Simulation summary

In the lab, SiO2 (stishovite, P42/mnm) at ambient pressure shows a density of 4.287 g/cm³. stishovite (SiO2) (P42/mnm) (at 4 GPa) was studied in r2SCAN, where its density equals 4.320 g/cm³, its mean distance to the nearest neighbour equals 1.757 Å and its shortest distance from Si to another atom equals 1.757 Å.